thortveitite-type indium germanate, substitutional copper impurity at the germanium site, 1 in every 6 substituted; GGA-PBEsol; net spin magnetic moment per cell 1 μ_B; max. atomic spin moment m_s 0.321 μ_B
barium indate [No. 15], substitutional zinc impurity at the indium site, 1 in every 8 substituted; GGA-PBEsol (remark: doubtful: this method may have relaxed the cell to another structure than the given one); net spin magnetic moment per cell 0.499 μ_B; max. atomic spin moment m_s 0.149 μ_B
LaFe2Si [R3m], neutral Si vacancy, 32-atom cell; MGGAC (remark: doubtful); net spin magnetic moment per cell 32.08 μ_B
Al5GaIn2N8 [No. 8], neutral nitrogen vacancy defect (site 6 of 8), supercell of 32 atoms; r2SCAN meta-GGA; net spin magnetic moment per cell 0.988 μ_B; max. atomic spin moment m_s 0.068 μ_B